Compound, Space group, System, Theory, Remark, Result
niobium telluride NbTe₃, #11, -, DFT-LDA, -, calculated band gap 0.00 eV
CrCo₅ intermetallic, #38, "(010)-oriented surface, 3.7 Å film", DFT (PBEsol), doubtful, density of states within about 0.2 eV of the Fermi level 1.401 states/eV per atom; spin polarisation near the Fermi level -53.04 %; largest spin moment on one atom 1.904 μB
WRh intermetallic, #51, "(100)-oriented surface, 13.2 Å film", r2SCAN meta-GGA, -, mean distance to the nearest neighbour 2.639 Å; distance between the film's outermost nuclei 11.07 Å; shortest distance between two atoms 2.597 Å
Ti4Co7Ge6, Im-3m, "Si substituting for Ge, 1 in 12", PET-OMAD-S (machine-learned potential), -, substitution energy -0.67 eV
sodium cadmium arsenide Na₄CdAs₂, #166, "(11-20)-oriented surface, 10.2 Å film", r2SCAN+D3(BJ), doubtful: it includes the strain energy of another functional's geometry, surface energy 0.48 J/m²
barium magnesium oxide Ba₂MgO₃, #15, "(001)-oriented surface, 6.2 Å film", HSE06 hybrid DFT, -, mean distance to the nearest neighbour 2.128 Å; distance between the film's outermost nuclei 4.901 Å; shortest distance between two atoms 1.940 Å
Zr₅RuFe₄ intermetallic, #123, -, PBEsol+DMFT, -, largest lasting moment of a d shell in the paramagnet 0.299 μB; largest instantaneous moment of a d shell 1.700 μB; mass enhancement of the quasiparticles 1.411
NbRhPtZn intermetallic, #119, -, r2SCAN meta-GGA, -, lattice constant a 3.979 Å; lattice constant c 7.525 Å